Simulation summary

GeSeS (space group P21/c) / r2SCAN+SOC / spin-splitting energy ΔE (VB): 0.00 meV / k-linear spin-splitting coefficient of the valence band: 0.00 eV Å / spin splitting of the conduction band: 0.00 meV / spin-splitting strength α in the conduction band: 0.00 eV Å